| formula | system | functional | remark | result |
|---|---|---|---|---|
| IrAl (CsCl prototype), Σ5 (310)[001] symmetric tilt GB, Zr on Ir site | 0.85 nm² per solute atom | DFT (PBEsol) | not checked against measurements | Rice-Wang change in cleavage work per impurity atom (negative when embrittling), impurity at its minimum-energy site on either cleaved surface -0.91 eV |
| Cr at the coincidence interface of Rh(111) with Ti-terminated TiN(111) | one solute atom per 1.00 nm², matched at 16:13 surface cells, rotated by 13.9°, TiN strained by -0.4% and -0.4% | RPBE | the same calculation in r2SCAN missed its lab check; an idealized interface, with no sites tried inside the TiN; the conductor would break within itself first | change in Griffith work of interfacial separation per solute atom (Rice-Wang, negative if embrittling), solute on the TiN fracture surface 1.30 eV |
| interfacial Sn in the Ir(111)/Si₃N₄(0001) coincidence interface (beta polymorph of Si₃N₄) | area per solute 1.60 nm², supercell with 25:3 surface cells, rotation angle 30°, in-plane strains in Si₃N₄ of 3.2% and 3.2% | DFT (PBEsol) | the same calculation in r2SCAN missed its lab check; an idealized interface, with no sites tried inside the Si3N4; the fracture surfaces are metastable; includes a transfer of charge that parted faces wouldn't have | change in Griffith work of interfacial separation per solute atom (Rice-Wang, negative if embrittling), solute on the Si₃N₄ fracture surface 0.63 eV |
| B at the Rh(111)/Ti(0001) coincidence interface | interfacial solute density of one atom per 1.00 nm², 16:13 surface cells in coincidence at 13.9°, titanium layer strained by 1.6% and 1.6% | RPBE | the same calculation in r2SCAN missed its lab check; an idealized interface, with no sites tried inside the Ti; a lower structure may exist; a lower, rearranged form on a fracture surface isn't counted; the conductor would break within itself first | free-surface minus interface segregation energy per solute atom (Rice-Wang, negative = embrittling), with the solute on the Ti fracture surface 1.02 eV |
| Hf-doped (112̄1)[11̄00] symmetric tilt GB in hcp Ru | 0.84 nm² per solute atom | DFT (PBEsol) | only its sign in r2SCAN was checked against measurements | ΔW_sep per solute atom (Rice-Wang), as-cleaved solute site, negative for embrittlement -0.78 eV |
| Cl segregated at the Σ5 (210)[001] symmetric tilt grain boundary in fcc Au | 0.76 nm² per solute atom | DFT (PBEsol) | only its sign in r2SCAN was checked against measurements | Rice-Wang change in cleavage work per impurity atom (negative when embrittling), impurity at its minimum-energy site on either cleaved surface -1.88 eV |
| Mg substituting for Si at the coincidence interface of Si-terminated CoSi2(111) with two sheets of graphene | one solute atom per 1.10 nm², matched at 3:7 surface cells, rotated by 10.9°, graphene strained by 0.1% and 0.1% | RPBE+D4 | the same calculation in r2SCAN missed its lab check; an idealized interface, with no sites tried inside the graphene | Rice-Wang cohesion enhancement per segregant atom on the graphene fracture face (negative values indicate embrittlement) 2.33 eV |
| Au at the coincidence interface of Mo(110) with Ru(0001) | one solute atom per 1.05 nm², matched at 15:16 surface cells, rotated by 24.7°, Ru strained by 3% and 0.9% | DFT (PBEsol) | the same calculation in r2SCAN missed its lab check; an idealized interface, with no sites tried inside the Ru | free-surface minus interface segregation energy per solute atom (Rice-Wang, negative = embrittling), with the solute on the Mo fracture surface -0.82 eV |